{"compound": "Pt2Se3", "space_group": "C2/m, no. 12", "system": "point defect V_Se^× (site 2 of 3), 30-atom cell", "method": "DFT-LDA", "N(E) within ~0.4 eV of EF [states/eV per atom]": 0.370}
{"compound": "Y3Sc3SiSe3S2", "space_group": "P1", "method": "r²SCAN", "N(E) within ~0.4 eV of EF [states/eV per atom]": 0.419}
{"compound": "MgScAu4Zn2", "space_group": "R-3m, no. 166", "system": "point defect Au_Mg^×, 32-atom cell", "method": "GGA-PBEsol", "N(E) within ~0.4 eV of EF [states/eV per atom]": 0.358}
{"compound": "NbSe2", "space_group": "P6_3/mmc, no. 194", "method": "optB88-vdW", "N(E) within ~0.4 eV of EF [states/eV per atom]": 0.638}
{"compound": "Pd5AgAu2", "space_group": "Cmmm, no. 65", "method": "rVV10", "N(E) within ~0.4 eV of EF [states/eV per atom]": 1.178}
{"compound": "CsCl-type RuSi", "space_group": "Pm-3m", "method": "HSE12s", "N(E) within ~0.4 eV of EF [states/eV per atom]": 0.102}
{"compound": "Fe6PdNi5", "space_group": "Cmmm, no. 65", "method": "GGA-PBEsol", "N(E) within ~0.4 eV of EF [states/eV per atom]": 0.792, "spin polarization ratio near the Fermi energy [%]": -32.38, "polycrystalline shear modulus in the Voigt-Reuss-Hill approximation [GPa]": 99.69, "aggregate Young's modulus Y (VRH) [GPa]": 258.1, "maximum local spin moment [Bohr magnetons]": 2.717, "Poisson's ratio (Hill)": 0.294}
{"compound": "NbRh5Si", "space_group": "P4/mmm, no. 123", "system": "point defect Au_Rh (11-fold site), 1 in 20", "method": "HSE", "N(E) within ~0.4 eV of EF [states/eV per atom]": 0.508}
{"compound": "Mn5Si3-type Y5Si3", "method": "HSE", "N(E) within ~0.4 eV of EF [states/eV per atom]": 0.442}
{"compound": "Fe3CoPtNi3", "space_group": "Fmmm", "system": "neutral Pt vacancy, 32-atom cell", "method": "HSEsol", "N(E) within ~0.4 eV of EF [states/eV per atom]": 0.299, "spin polarization ratio near the Fermi energy [%]": -34.68, "total spin moment per cell [Bohr magnetons]": 55.45, "maximum local spin moment [Bohr magnetons]": 3.369}
{"compound": "LaNiP", "space_group": "P6_3/mmc, no. 194", "method": "HSE", "N(E) within ~0.4 eV of EF [states/eV per atom]": 0.358}
{"compound": "Sr2Ag3ZnAl4", "space_group": "C222", "system": "In substituting for Ag (4-fold site), 1 in 9", "method": "N12", "N(E) within ~0.4 eV of EF [states/eV per atom]": 0.456}